DFT results

r2SCAN run on CuGe3As4 (Pmn21), (110) surface, 10.4 Å film finished: CBM depth below vacuum = 4.6 eV
SevenNet-l3i5 (machine-learned potential) run on tetragonal intermetallic Sc5CoGa4 (P4/mmm, #123), (1 1 0) facet, t_film = 6.8 Å finished: surface energy per unit area = 1.0 J m-2
TASK run on scheelite-type ScVO4 (I41/a, #88), neutral vacancy on the vanadium sublattice, calculated in a cell of 24 atoms finished: net spin magnetisation per cell = 5 Bohr magnetons, maximum site-projected spin moment = 0.926 Bohr magnetons
optPBE-vdW run on tetragonal intermetallic Ti4RhCo (P4/mmm, #123), neutral vacancy on the rhodium sublattice, calculated in a cell of 24 atoms finished: near-Fermi-level density of states (DOS, window half-width ≈ 0.4 eV) = 0.964 states/eV per atom
LDA run on chalcopyrite CuAlS2, antimony-on-copper substitution, 1/10 substitution (remark: doubtful: it includes the strain energy of another functional's geometry) finished: substitutional energy = 3.4 eV
PBEsol run on trigonal intermetallic Sc3Cu4Sn2 (P31m, #157), neutral vacancy on the scandium sublattice, calculated in a cell of 27 atoms finished: near-Fermi-level density of states (DOS, window half-width ≈ 0.4 eV) = 0.625 states/eV per atom
LDA run on NiAu2Zn (P4mm), (110) surface, 8.1 Å film (remark: doubtful: it includes the strain energy of another functional's geometry) finished: surface energy per unit area = 1.6 J m-2
PBEsol run on TlSbP2S6 (P21), Cd substituting for Tl, 1 in 4 finished: substitutional energy = 1.2 eV